Computed values

At the SevenNet-l3i5 (machine-learned potential) level, Cu2CdO3 (space group P3m1, #156) ((0001) biaxial strain, ε = -1.6%) shows a strain energy of 3.088 meV atom⁻¹ and a mean in-plane stress σ∥ (positive = tensile) of -2.267 GPa.
At the WC level, ordered Hf0.5Zr0.5O2 (space group P-4m2, #115) ((001) biaxial strain, ε = +2%) shows a strain energy of 15.74 meV atom⁻¹ and a mean in-plane stress σ∥ (positive = tensile) of 11.09 GPa.